Relaxed structures from a DFT study of As on Al's site near the interface of Al2O3 on cation-terminated In0.5Ga0.5As(001)

They can include metastable forms and reference structures, such as a clean host or a free molecule. Learned potentials proposed many of the starting structures, and made any amorphous part.

A periodic cell (Al115As97Ga56H4In56O196), relaxed in HSE06:
524
Lattice="11.849 11.7451 0 -11.849 11.7451 0 0.4268 0.5867 31.418" pbc="T T T"
In -5.3 5.63 0.027
O 7.611 10.286 -0.002
In -11.437 11.804 0.045
Ga -2.773 3.086 0.136
O -3.925 10.621 0.083
In 0.555 11.822 0.073
Ga 2.634 3.207 0.23
Ga -2.611 14.839 0.262
Ga 2.757 15.025 0.32
In -0.365 18.319 0.33
In -0.482 6.657 0.363
In -5.648 11.829 0.422
In 6.158 11.752 0.403
Ga 2.994 9.093 0.745
Ga 8.893 9.155 0.695
Ga -8.904 9.207 0.832
Ga -2.842 9.328 0.86
As 4.395 4.671 1.451
As 4.451 16.49 1.556
As -1.597 4.689 1.687
As -4.267 7.469 1.746
As -4.152 13.522 1.721
As 7.644 13.477 1.665
As -4.32 19.076 1.692
As 1.583 7.46 1.803
As 10.448 10.694 1.789
As -10.206 13.343 1.825
As -1.48 16.441 1.762
As 1.606 19.235 1.831
As -1.25 10.788 1.921
As 1.755 13.35 1.861
As 4.462 10.563 1.966
As -7.369 10.655 1.985
In 0.054 3.188 3.12
In -5.906 14.999 3.068
In 5.955 14.965 3.088
Ga 3.126 6.038 3.152
In 6.037 8.892 3.215
Ga 9.025 12.044 3.224
In 0.145 14.91 3.164
Ga 3.15 17.841 3.207
Ga -2.95 6.06 3.274
In -5.817 8.968 3.261
In 0.125 9.093 3.315
Ga -2.787 12.084 3.286
Ga -2.945 17.777 3.257
In 0.055 20.859 3.257
Ga 3.059 12.003 3.404
Ga -8.829 12.072 3.389
As 1.706 4.604 4.617
As -4.191 10.513 4.65
As 7.635 10.476 4.613
As -1.533 1.799 4.701
As -4.313 4.597 4.702
As -7.466 7.608 4.735
As -1.517 7.561 4.683
As 4.367 7.557 4.7
As -7.378 13.539 4.708
As 4.49 13.502 4.72
As -1.49 13.575 4.747
As -4.313 16.34 4.704
As 1.747 16.372 4.65
As -1.536 19.31 4.663
As -10.172 10.518 4.76
As 1.714 10.502 4.818
In 0.059 0.292 6.147
In 0.125 6.101 6.11
Ga 8.977 9.053 6.139
In -5.801 11.986 6.121
In 6.064 11.952 6.124
In 0.117 17.86 6.095
Ga -2.905 3.195 6.191
Ga 3.055 3.205 6.165
In -5.847 6.123 6.163
In 5.995 6.117 6.16
Ga 3.066 9.034 6.235
Ga -8.816 9.074 6.219
Ga -2.861 9.055 6.155
In 0.078 12.03 6.175
Ga 3.082 14.941 6.172
Ga -2.9 14.957 6.206
As 1.677 1.737 7.624
As -1.501 4.671 7.614
As 4.405 4.668 7.645
As -4.248 7.605 7.623
As 7.596 7.605 7.617
As -1.513 10.539 7.627
As 4.447 10.537 7.641
As 10.328 10.54 7.609
As -7.419 10.558 7.626
As 7.605 13.44 7.645
As -4.246 13.453 7.648
As 1.696 13.485 7.636
As -1.497 16.436 7.617
As 4.417 16.416 7.648
As 1.663 19.328 7.635
As 1.671 7.567 7.651
In 0.076 3.196 9.099
Ga -2.864 6.143 9.081
Ga 3.048 6.121 9.115
In -5.848 9.073 9.097
In 0.071 9.064 9.091
In 6.016 9.065 9.116
Ga -8.802 12.016 9.09
Ga -2.873 11.995 9.112
Ga 3.061 12.011 9.096
Ga 8.982 11.99 9.11
In -5.84 14.944 9.098
In 6.017 14.939 9.097
In 0.082 14.951 9.093
Ga -2.863 17.901 9.081
Ga 3.043 17.878 9.098
In 0.061 20.815 9.08
As -10.198 10.548 10.541
As 1.66 10.55 10.547
As -4.233 16.438 10.548
As -4.232 4.683 10.555
As 1.653 4.688 10.57
As -1.51 7.593 10.577
As 4.425 7.577 10.579
As -4.249 10.528 10.571
As 7.614 10.527 10.583
As -7.444 13.489 10.564
As -1.503 13.476 10.573
As 4.411 13.495 10.571
As 10.348 13.462 10.581
As 1.658 16.445 10.563
As -1.506 19.345 10.578
As 4.415 19.331 10.567
Ga -2.86 3.224 12.02
Ga 3.025 3.222 12.004
Ga -2.897 9.045 12.033
Ga 3.009 9.048 11.977
Ga 8.966 9.045 12.046
In -5.812 12.047 12.019
In 6.049 12.054 12.018
Ga -2.863 14.984 12.014
Ga 3.027 14.985 12.006
Ga 2.998 20.795 11.977
In -5.811 6.149 12.057
In 0.085 6.149 12.079
In 6.052 6.146 12.072
In 0.087 12.012 12.061
In 11.934 11.994 12.072
In 0.093 17.9 12.078
As -7.466 10.524 13.365
As 4.395 10.531 13.359
As 1.646 1.812 13.49
As -1.491 4.651 13.543
As 4.412 4.662 13.478
As 1.656 7.654 13.545
As -1.545 10.514 13.486
As 10.316 10.496 13.516
As 7.624 13.55 13.499
As -4.236 13.56 13.481
As 1.642 13.578 13.489
As -1.49 16.41 13.542
As 4.407 16.425 13.492
As -4.219 7.592 13.572
As -4.195 19.334 13.585
As 1.655 19.399 13.558
Ga -8.79 12.021 14.781
Ga 3.066 12.036 14.761
Ga 3.043 6.123 14.924
In -5.876 9.155 14.889
In 5.996 9.166 14.875
Ga 8.989 12.043 14.919
Ga -2.875 12.054 14.894
In -0.045 9.031 15.036
In -5.887 14.948 14.992
In 5.97 14.96 14.988
Ga 3.047 17.89 14.955
In 0.084 3.232 15.092
Ga -2.846 6.074 15.052
In 0.074 14.993 15.1
Ga -2.816 17.828 15.084
In -0.046 20.746 15.078
As -10.271 10.717 16.244
As 1.568 10.748 16.216
As 4.487 7.6 16.336
As -4.43 10.8 16.305
As 7.466 10.752 16.34
As -7.354 13.246 16.347
As 4.515 13.242 16.325
As 4.487 19.348 16.399
As 1.749 4.727 16.485
As -1.507 13.379 16.492
As 10.375 13.358 16.501
As -4.227 16.312 16.508
As 7.634 16.301 16.521
As 1.75 16.477 16.51
As -1.491 7.485 16.634
As -1.441 19.187 16.718
Ga 2.881 9.076 17.369
Ga -3.114 9.151 17.482
Ga 2.893 20.841 17.457
Ga 8.771 9.1 17.55
Ga -8.799 14.677 17.645
Ga 3.073 14.676 17.622
In 6.39 6.489 17.741
In -5.432 6.471 17.78
In 0.388 12.304 18.022
Ga -3.013 14.615 18.003
Ga 8.872 14.584 18.008
In 0.398 0.504 18.052
O 1.497 8.036 18.111
In 0.413 6.237 18.236
O 1.537 19.786 18.222
In -5.783 12.181 18.298
In 6.102 12.157 18.267
O -4.47 8.183 18.387
O 7.378 8.164 18.437
In 0.544 17.955 18.387
O 1.609 2.131 18.588
O 1.616 13.92 18.59
O 7.871 13.238 18.928
O -4.047 13.3 18.949
O 4.349 15.099 18.93
H -2.233 3.746 19.027
O -7.545 15.107 18.966
H -2.242 15.495 19.026
O 2.835 10.039 19.052
O -9.023 10.089 19.126
O -3.105 10.2 19.101
O 8.783 10.138 19.189
O 3.42 6.112 19.404
Al 1.344 9.048 19.523
O 3.373 17.778 19.523
O 4.365 12.456 19.565
Al 1.371 20.78 19.648
O 0.667 4.634 19.675
O -6.101 10.291 19.67
O 5.744 10.253 19.695
O -7.443 12.522 19.691
O -5.767 17.573 19.709
Al 4.564 4.885 19.765
Al -4.616 9.318 19.752
Al 7.238 9.317 19.794
O -0.34 9.38 19.819
Al 4.593 16.602 19.778
O 6.077 17.599 19.767
O -0.213 11.802 19.935
O 0.743 16.428 19.861
O -0.341 21.089 19.897
O 11.678 11.771 19.989
Al 1.123 2.984 20.055
Al -1.662 10.662 20.122
Al 4.061 10.8 20.117
Al 1.188 14.752 20.087
Al 10.224 10.649 20.185
Al -7.771 10.85 20.173
O -0.175 6.956 20.364
Al 4.408 14.005 20.546
Al -7.493 14.114 20.646
O 0.009 18.745 20.563
Al 8.048 13.22 20.749
Al -3.812 13.263 20.749
O -0.393 2.507 20.811
O -0.35 14.281 20.801
Al 3.084 6.866 20.881
O 2.213 8.351 20.892
O 6.306 13.947 20.885
O -5.528 14.149 20.991
Al 3.128 18.583 21.003
O 2.344 20.119 20.973
O 2.514 2.959 21.132
Al 0.405 5.539 21.146
O -2.287 12.231 21.102
O 2.654 14.707 21.077
Al 6.314 6.699 21.239
O -4.637 8.222 21.187
O 7.273 8.223 21.24
O 9.607 12.236 21.152
Al -5.614 6.72 21.339
Al -0.86 8.335 21.285
O -2.269 9.503 21.357
O 4.816 15.778 21.351
O -7.276 15.912 21.381
Al 0.49 17.304 21.375
Al -0.79 20.108 21.416
O -3.146 14.847 21.502
O 8.587 14.846 21.488
O -2.208 21.347 21.538
Al -0.412 12.626 21.624
Al 11.433 12.619 21.688
O 2.06 5.732 21.824
O 4.647 7.116 21.812
O 3.202 10.621 21.759
O -8.585 10.696 21.831
Al -1.542 3.292 21.937
O 7.367 11.92 21.897
O -4.517 12.052 21.949
Al 6.735 15.446 21.889
Al -1.441 15.086 21.973
Al -4.802 15.501 21.965
O 2.199 17.433 22.038
O 4.598 18.698 21.969
O 4.336 12.941 22.125
O -0.872 4.914 22.209
O -7.51 13.084 22.235
O -4.747 17.242 22.216
O 1.289 12.664 22.329
O 6.982 17.198 22.336
Al 2.993 4.243 22.391
Al 2.091 9.295 22.397
O -10.591 12.672 22.432
Al 3.141 15.837 22.432
O -0.855 16.698 22.361
O -1.918 7.389 22.498
Al -3.33 8.549 22.485
O 0.292 9.036 22.491
O -1.918 19.143 22.53
Al -3.299 20.268 22.542
O 0.423 20.845 22.536
Al 2.241 21.049 22.489
Al 6.015 12.855 22.562
Al -5.822 13.034 22.655
Al 8.979 11.436 22.798
Al -2.888 11.55 22.804
Al 2.906 12.113 22.767
Al -8.932 12.19 22.833
O -1.008 11.452 23.004
O 10.863 11.436 23.117
O -0.827 2.3 23.233
O -0.747 14.007 23.194
O 6.565 14.447 23.331
O -5.186 14.617 23.442
Al -1.509 6.011 23.5
Al 4.11 6.93 23.511
O 3.97 5.161 23.642
O 2.839 8.142 23.559
O -3.277 9.984 23.634
O 1.699 15.447 23.609
O 2.973 19.887 23.643
O 1.625 3.805 23.687
O 8.36 9.92 23.676
O 4.249 16.53 23.65
Al -1.53 17.886 23.727
Al 1.069 2.088 23.817
O -4.224 7.701 23.837
Al -0.107 10.21 23.783
Al 1.11 13.762 23.765
Al 3.861 18.324 23.755
Al 0.037 21.983 23.844
Al -4.502 5.982 24.023
O 1.712 10.364 23.969
O 8.836 12.859 23.952
O -2.97 12.967 23.95
O -4.227 19.313 24.028
O 1.871 22.115 24.08
O -2.854 5.159 24.242
O -2.96 16.708 24.178
O 6.157 12.226 24.329
O 2.841 13.037 24.31
O -5.623 12.357 24.393
O -9.05 13.096 24.379
As -4.571 17.589 24.394
O 0.172 18.086 24.358
O -0.046 6.29 24.506
Al 7.344 13.513 24.573
Al -4.421 13.629 24.659
Al 1.307 16.786 24.743
Al -1.433 13.363 24.834
O 5.297 18.564 24.755
Al 1.187 5.025 24.926
Al 10.324 13.347 24.884
O 4.912 7.049 25.031
Al 2.306 9.054 25.008
Al -3.639 8.971 25.084
Al 7.772 9.071 25.123
Al 2.524 20.79 25.095
O 0.317 13.063 25.175
O 6.822 16.559 25.247
O -0.723 21.209 25.22
O 0.252 1.473 25.251
O -0.803 9.55 25.258
Al 5.029 16.536 25.263
O 2.767 17.605 25.273
O -1.96 18.84 25.284
Al 4.347 5.087 25.393
O -5.454 9.611 25.369
O -2.357 7.547 25.538
O 6.115 9.642 25.498
O -1.387 15.03 25.646
Al -0.466 7.743 25.712
Al 8.51 15.844 25.701
Al -0.216 19.429 25.669
O -1.693 3.253 25.772
O 2.67 5.561 25.774
Al -5.766 11.301 25.808
Al 5.95 11.348 25.827
Al -6.384 8.198 25.876
Al 3.64 13.344 25.861
Al -8.156 13.357 25.892
O -7.353 15 25.905
Al -2.938 15.841 25.9
O 4.575 14.895 25.973
O 1.248 8.198 26.119
O 7.771 14.223 26.076
O -3.921 14.388 26.135
O -8.01 8.847 26.219
O 3.512 9.208 26.174
O -2.063 12.227 26.208
O 1.408 20.071 26.2
Al 5.077 8.321 26.313
O 9.748 12.142 26.267
O -3.966 17.405 26.276
O 1.054 16.094 26.358
O 0.801 4.234 26.482
O -7.243 11.935 26.506
O 8.697 9.508 26.568
O 4.544 12.006 26.557
Al -1.474 22.153 26.627
O -3.215 9.691 26.695
Al -1.536 10.51 26.758
Al 0.711 12.828 26.848
Al 0.75 1.107 26.874
Al -2.279 18.195 26.927
O 5.097 5.408 26.978
Al -2.485 6.645 27.047
O 6.673 7.73 27.027
Al 2.664 16.875 27.044
O 4.595 17.177 26.972
O 0.307 22.946 27.032
O -0.724 6.603 27.109
O -5.218 7.506 27.065
O 0.215 11.21 27.144
O -4.858 12.098 27.146
O 2.357 13.327 27.111
O -0.511 18.4 27.119
Al -0.696 3.605 27.215
O 6.912 12.004 27.195
O -9.446 13.354 27.153
Al -0.455 15.51 27.2
O -3.032 4.988 27.255
Al 2.25 4.978 27.394
Al -3.291 12.92 27.362
Al 8.454 12.944 27.361
Al 2.481 8.221 27.54
O -2.203 16.393 27.538
Al 2.707 19.896 27.591
Al -6.811 15.498 27.668
Al 4.878 15.491 27.75
Al -5.302 17.826 27.739
O -0.376 2.014 27.924
O -0.316 13.848 27.878
O 4.222 7.964 28.001
Al 7.858 8.725 28.01
Al -4.178 8.833 28.027
O 2.063 18.254 28.008
Al 5.662 18.13 28.147
O -0.899 21.117 28.128
O 1.828 6.533 28.186
O 3.135 15.611 28.244
O 3.256 3.907 28.31
O -1 9.407 28.255
Al -6.367 12.196 28.318
Al 5.391 12.261 28.341
O -2.873 19.021 28.337
O -5.707 9.756 28.45
O -6.865 13.915 28.379
O -5.063 16.145 28.402
O 4.26 19.389 28.405
O -2.992 7.448 28.459
O 4.908 13.938 28.507
O 8.878 14.389 28.487
O 6.338 16.39 28.473
Al 0.431 17.947 28.493
Al 0.139 6.225 28.563
Al 0.417 22.161 28.574
O 1.888 9.55 28.696
Al 0.319 10.451 28.703
O -2.505 11.845 28.704
Al 3.078 13.757 28.737
O -2.875 14.146 28.688
Al 8.054 15.931 28.731
O 2.048 21.34 28.659
O -0.164 4.481 28.776
O 6.443 9.683 28.752
O 9.079 11.979 28.846
Al -8.692 13.77 28.782
O 0.147 16.248 28.784
Al -3.413 15.779 28.861
O 3.727 11.898 29.074
O -8.043 11.983 29.142
Al 10.451 13.044 29.247
Al -1.306 13.153 29.238
Al 5.313 8.427 29.287
Al -6.579 8.623 29.443
O 8.725 9.384 29.433
Al -1.673 20.094 29.4
O 6.258 6.904 29.5
Al -1.872 8.452 29.498
O -3.417 9.442 29.565
Al 7.808 10.885 29.619
Al 3.093 10.429 29.672
Al -8.751 10.548 29.737
Al -3.741 11.12 29.744
O -0.267 18.894 29.725
O -0.145 23.455 29.707
O -5.623 7.143 29.769
O -0.593 7.099 29.809
O -0.112 11.8 29.797
O -5.24 12.097 29.783
O 6.46 12.099 29.791
O 1.711 2.109 29.872
O 1.781 13.86 29.952
Al 0.567 3.452 30.069
Al 0.728 15.271 30.123
O 4.218 9.241 30.445
O -3.517 4.697 30.452
O -3.33 16.414 30.532
O -1.011 2.584 30.602
O -7.605 9.453 30.572
O -0.89 14.425 30.626
H -7.746 14.828 30.7
H 4.211 14.972 30.749
O 1.467 4.55 31.086
O -1.342 8.89 31.196
O -9.661 10.82 31.213
O 2.24 10.755 31.181
O 1.569 16.345 31.216
O -1.339 20.443 31.177
In -4.905 17.858 31.308
